With GGA-PBEsol, we obtain for Si-substituted ZrO$_2$ (monoclinic, P21/c) with a Si cation fraction of 6.25% (lattice-matched to the polar phase's (001) plane under -3% biaxial strain, own minimum-energy orientation, cation disorder from a single Zr$_{30}$Si$_2$O$_{64}$ SQS) (remark: not checked against measurements) a calculated band gap (counting any defect levels) of 3.39 eV.

Calculations on Gd-substituted rutile TiO$_2$ with interstitial hydrogen (8-f.u. supercell, 1 Gd_Ti, 1 H_i) (lowest-energy configuration found, zero stress, space group P1) with DD-PBE0 on r²SCAN+rVV10 geometries (remark: not checked against measurements; 4f levels left out) yield a calculated band gap of 3.69 eV.

With HSE06 on r²SCAN+rVV10 geometries, we obtain for wurtzite AlN co-doped with Zn (16.7% of cation sites) and Si (16.7% of cation sites) ((0001) film, +1% biaxial strain, one Al$_{32}$Zn$_8$Si$_8$N$_{48}$ SQS) (remark: this method missed its lab check) a calculated band gap (counting any defect levels) of 3.92 eV.

With r2SCAN meta-GGA, we obtain for tetragonal (P42/nmc) Hf0.5Zr0.5O2 with Y on 3.12% of the cation sites, Sc on 3.12% of the cation sites and compensating vacancies on 1.56% of the O sites (stress-free, one quasi-random Hf15Zr15YScO63 cell) (remark: not checked against measurements; the tetragonal cell has distorted in this method) a calculated band gap (counting any defect levels) of 4.51 eV.

Calculations on the antipolar o-phase of ZrO$_2$ with space group P 2_1/b 2_1/c 2_1/a (Pbca) (-1% biaxial strain relative to the polar phase's (111) plane, lowest-energy orientation for this phase) with DFT-LDA (remark: not checked against measurements) yield a calculated band gap of 3.85 eV.

Calculations on P21/c HfO$_2$ with 12.5% of the cations replaced by Y, charge-balanced by O vacancies at 3.12% site concentration (lattice-matched to the polar phase's (001) plane under 0% biaxial strain, own minimum-energy orientation, cation disorder from a single Hf$_{28}$Y$_4$O$_{62}$ SQS) with HSE06 on r²SCAN+rVV10 geometries (remark: not checked against measurements) yield a calculated band gap (counting any defect levels) of 5.33 eV.

With HSE06 hybrid DFT, we obtain for monoclinic ZrO$_2$, space group P21/c, with In on 6.25% and Nb on 6.25% of cation sites (zero external stress, random alloy modelled by one Zr$_{28}$In$_2$Nb$_2$O$_{64}$ SQS) (remark: not checked against measurements) a calculated band gap (counting any defect levels) of 4.68 eV.

With HSE06 on r²SCAN+rVV10 geometries, we obtain for P21/c Hf$_{0.5}$Zr$_{0.5}$O$_2$ with 6.25% of the cations replaced by La, charge-balanced by O vacancies at 1.56% site concentration (lattice-matched to the polar phase's (001) plane under +2% biaxial strain, own minimum-energy orientation, cation disorder from a single Hf$_{15}$Zr$_{15}$La$_2$O$_{63}$ SQS) (remark: not checked against measurements) a calculated band gap (counting any defect levels) of 4.98 eV.

Calculations on antipolar orthorhombic (Pbca) HfO2 with Ce on 6.25% of the cation sites (clamped to the polar phase's (111) plane at -2% biaxial strain, in its own lowest orientation, one quasi-random Hf30Ce2O64 cell) with HSE06 on r²SCAN+rVV10 geometries (remark: not checked against measurements) yield a calculated band gap (counting any defect levels) of 4.28 eV.

Calculations on Hf$_{0.5}$Zr$_{0.5}$O$_2$:Nb,N (P21/c monoclinic) with 12.5% cation-site Nb and 6.25% anion-site N (zero external stress, random alloy modelled by one Hf$_{14}$Zr$_{14}$Nb$_4$O$_{60}$N$_4$ SQS) with HSE06 on r²SCAN+rVV10 geometries (remark: not checked against measurements) yield a calculated band gap (counting any defect levels) of 4.08 eV.

With HSE06 on r²SCAN+rVV10 geometries, we obtain for Ge-doped m-Hf$_{0.5}$Zr$_{0.5}$O$_2$ (space group P21/c), 3.12 cat.% Ge, with uncompensated O vacancies at 1.56% of O sites (zero external stress, random alloy modelled by one Zr$_{16}$Hf$_{15}$GeO$_{63}$ SQS) (remark: not checked against measurements) a calculated band gap (counting any defect levels) of 3.63 eV.

Calculations on tetragonal (P42/nmc) ZrO2 with Ga on 3.12% of the cation sites and Nb on 3.12% of the cation sites (stress-free, one quasi-random Zr30GaNbO64 cell) with HSE06 on r²SCAN+rVV10 geometries (remark: not checked against measurements) yield a calculated band gap (counting any defect levels) of 4.88 eV.

Calculations on polar orthorhombic (Pca21) Hf0.5Zr0.5O2 with Ca on 3.12% of the cation sites and compensating vacancies on 1.56% of the O sites ((111) film at 0% biaxial strain, one quasi-random Zr16Hf15CaO63 cell, uniform polarization reversal with the polar and spacer layers swapping roles) with HSE06 on r²SCAN+rVV10 geometries yield a calculated band gap (at the transition state) of 5.46 eV.

With DFT-LDA, we obtain for t-HfO$_2$ (space group P42/nmc) co-doped with 6.25% Gd and 3.12% Si on cation sites plus 1.56% compensating V_O per O site (zero external stress, random alloy modelled by one Hf$_{29}$Gd$_2$SiO$_{63}$ SQS) (remark: not checked against measurements; the tetragonal cell is distorted, and is tetragonal only on average; 4f levels left out) a calculated band gap (counting any defect levels) of 4.28 eV.

With HSE06 on r²SCAN+rVV10 geometries, we obtain for HfO$_2$ (polar orthorhombic, Pca2_1) co-doped with Gd on 6.25% and Ce on 3.12% of cation sites, with charge-compensating vacancies on 1.56% of the O sublattice (zero pressure, single Hf$_{29}$Gd$_2$CeO$_{63}$ SQS realization, uniform (no nucleation or domain walls) switching via Pbcm with through-plane O displacement past the cations) (remark: 4f levels left out) a calculated band gap (at the transition state) of 3.43 eV.

Calculations on Hf$_{0.5}$Zr$_{0.5}$O$_2$:Gd,Ti (P21/c monoclinic), Gd on 6.25% and Ti on 3.12% of cation sites, compensating vacancies on 1.56% of O sites (zero external stress, random alloy modelled by one Zr$_{15}$Hf$_{14}$Gd$_2$TiO$_{63}$ SQS) with HSE06 on r²SCAN+rVV10 geometries (remark: not checked against measurements; 4f levels left out) yield a calculated band gap (counting any defect levels) of 4.35 eV.

With r²SCAN+rVV10, we obtain for monolayer MoSe$_2$ capped with one WSSe layer (S-W-Se, Se facing up) in AbA CaC stacking order (stacking order: bottom → top, anions: uppercase, in-plane lattices: strained to match) (remark: not checked against measurements) a calculated band gap of 1.09 eV.

Calculations on wurtzite AlN co-doped with Mg (8.33% of cation sites) and Hf (8.33% of cation sites) (zero stress, single Al$_{40}$Mg$_4$Hf$_4$N$_{48}$ SQS, lowest-energy unconstrained switching path found, 48 f.u. reversed) with HSE06 on r²SCAN+rVV10 geometries yield a calculated band gap (at the transition state) of 3.60 eV.

With DD-PBE0 on r²SCAN+rVV10 geometries, we obtain for a TiO$_2$/ZrO$_2$ superlattice (anatase structure, (100) orientation) (periodic 1/1 stack of cation planes, vanishing stress tensor, sp. gr. P21/m) (remark: not checked against measurements) a calculated band gap of 4.39 eV.

With r²SCAN+rVV10, we obtain for Sr$_2$TiO$_4$ in the Ruddlesden-Popper structure with 2 substitutional Hf on the Ti sublattice per 4-formula-unit cell (lowest-energy configuration found, relaxed to zero stress, space group P21/c) (remark: not checked against measurements) a calculated band gap of 3.08 eV.

With DFT-LDA, we obtain for tetragonal ZrO$_2$ (P42/nmc) doped with nitrogen on 6.25% of the anion sites, charge-balanced by oxygen vacancies on 3.12% of the O sites (relaxed lattice, Zr$_{32}$O$_{58}$N$_4$ simulation cell) (remark: not checked against measurements) a calculated band gap (counting any defect levels) of 3.28 eV.

Calculations on TiO$_2$ (rutile phase, 8-f.u. supercell, 2 Ti replaced with Si) (space group Cm, single quasi-random configuration, relaxed stress-free cell) with DD-PBE0 on r²SCAN+rVV10 geometries (remark: not checked against measurements) yield a calculated band gap of 3.31 eV.

With DD-PBE0 on r²SCAN+rVV10 geometries, we obtain for rutile-type TiO$_2$ with 4 substitutional Al on the Ti sublattice and 2 vacancies on the O sublattice per 16-formula-unit cell (lowest-energy configuration found, relaxed to zero stress, space group C2/m) (remark: not checked against measurements) a calculated band gap of 4.02 eV.

Calculations on CaSnO$_3$ in its perovskite form (fully relaxed, space group Pnma) with HSE06 on r²SCAN+rVV10 geometries (remark: not checked against measurements) yield a calculated band gap of 4.28 eV.